First-principles data

HSE run on Mn2CSb in P63/mmc finished: D(E) averaged from about 0.2 eV below to about 0.2 eV above EF = 0.377 states/eV per atom, spin polarization ratio near the Fermi energy = 27.00 %, largest local magnetic moment (spin contribution) = 3.974 Bohr magnetons
WC run on MgAu2Ga in P63/mmc, +1.5% biaxial strain in the (11-20) plane, other dimensions held finished: D(E) averaged from about 0.2 eV below to about 0.2 eV above EF = 0.223 states/eV per atom, strain energy = 5.927 meV atom⁻¹, mean in-plane stress σ∥ (positive = tensile) = 3.405 GPa
PBEsol+SOC run on Fe1 Pd1 S2 in P-6m2, using the VPdS2 cell parameters finished: D(E) averaged from about 0.2 eV below to about 0.2 eV above EF = 0.708 states/eV per atom, largest local magnetic moment (spin contribution) = 1.999 Bohr magnetons, largest absolute orbital contribution to an atom's magnetic moment = 0.041 Bohr magnetons
r2SCAN+SOC run on Bi2 Pb1 Sn2 in I4/mmm finished: D(E) averaged from about 0.2 eV below to about 0.2 eV above EF = 0.463 states/eV per atom
r²SCAN run on In3 Se2 in R-3m finished: D(E) averaged from about 0.2 eV below to about 0.2 eV above EF = 0.235 states/eV per atom
MS-B86bl run on Bi1 Ni1 Pd6 in P4/mmm, +2% [001] uniaxial strain, lateral dimensions fixed finished: D(E) averaged from about 0.2 eV below to about 0.2 eV above EF = 1.252 states/eV per atom, spin polarization ratio near the Fermi energy = -50.67 %, largest local magnetic moment (spin contribution) = 1.144 Bohr magnetons
DFT-LDA run on Cu1 Ge4 Se3 Te2 in I4mm finished: D(E) averaged from about 0.2 eV below to about 0.2 eV above EF = 0.430 states/eV per atom
r²SCAN run on Ni1 Pt1 Si4 Zr2 in Pm, (100)-plane biaxial strain: +3% finished: D(E) averaged from about 0.2 eV below to about 0.2 eV above EF = 0.486 states/eV per atom, strain energy = 17.97 meV atom⁻¹, mean in-plane stress σ∥ (positive = tensile) = 5.960 GPa